First-principles data

Ba<sub>5</sub>PS<sub>3</sub> (space group No. 10) was studied in HSE, where its calculated direct gap E<sub>g</sub>^dir equals 0.61 eV.
Ca<sub>2</sub>Mo<sub>3</sub>O<sub>8</sub> (space group No. 2) was studied in r2SCAN+U (remark: the magnetic order is undecided), where its magnetic moment equals 0.15 Bohr magnetons per atom.
Within r²SCAN, SmTaO<sub>4</sub> (samarium tantalate) (space group No. 15) is found to have an atomic volume of 12.9 Å^3/atom.
Mg<sub>6</sub>Pd<sub>5</sub>HfBr<sub>36</sub> (space group No. 150) was studied in HSEsol, where its calculated band gap with SOC equals 2.01 eV, its density equals 4.49 g/cc and its ΔE vs. competing phases equals -1 meV per atom.
Li2FeO2 (space group P42/nmc) was studied in r2SCAN+U, where its heat of formation equals -1.75 eV per atom.
HfSn<sub>2</sub>O<sub>6</sub> (space group No. 31) was studied in HSE, where its calculated band gap equals 3.51 eV.
NiGe<sub>2</sub>O<sub>6</sub> (space group No. 136) was studied in r²SCAN, where its density equals 6.08 g/cc, its ΔE vs. competing phases equals 48 meV per atom and its cohesive energy E<sub>c</sub> equals 4.74 eV per atom.
Within r²SCAN, Sc<sub>3</sub>V<sub>11</sub>C<sub>12</sub> (space group No. 148) is found to have a modulus of rigidity of 168 GPa and an elastic modulus of 400 GPa.
Within DFT-LDA, La<sub>6</sub>Rh<sub>5</sub> (space group No. 162) is found to have an atomic volume of 25.1 Å^3/atom.
Ti3W2PtB8 (space group Pmmm) was studied in r²SCAN, where its magnetic moment equals 0.00 Bohr magnetons per atom.
Within HSE, Ba<sub>3</sub>Si<sub>2</sub>Te<sub>6</sub> (space group No. 167) is found to have a calculated band gap of 2.40 eV.
KNbO<sub>2</sub> (space group No. 194) was studied in r²SCAN, where its density equals 5.39 g/cc, its ΔE vs. competing phases equals 20 meV per atom and its cohesive energy E<sub>c</sub> equals 5.57 eV per atom.
Within HSE, Sb<sub>4</sub>TeSe<sub>5</sub> (space group No. 10) is found to have a calculated band gap of 0.46 eV.
Within r2SCAN with spin-orbit coupling, Ba8Bi4Rh3IrO20 (space group P1) is found to have a valence-band-edge spin splitting calculated with r²SCAN of 56 meV, a conduction-band-edge spin splitting calculated with r²SCAN of 34 meV, a r²SCAN linear spin-splitting constant α<sub>CBM</sub> of 0.32 eV Å, a r2SCAN Rashba fraction of the CBM spin texture of 73 % and a proportion of conduction band edge spin polarization along one axis, r2SCAN meta-GGA of 82 %.
Within HSE, V6MoSe14 (space group Cm) is found to have a calculated band gap of 0.43 eV.
Ti<sub>4</sub>V<sub>2</sub>O<sub>9</sub> (space group No. 165) was studied in HSE, where its maximum magnetic moment on an individual atom equals 2.05 μB, its saturation magnetic polarisation J<sub>s</sub> equals 0.00 T and its energetic preference for ferromagnetism over the lowest-lying alternative ordering equals -67 meV per magnetic atom.